Simulation summary

gaseous WOCl4(thf)⁻, doublet, anion of: tetrachlorooxo(tetrahydrofuran)tungsten
functional: ωB97X-D3(BJ)
largest angle subtended at W by Cl and O: 100 °
θ_O-W-O: 180 °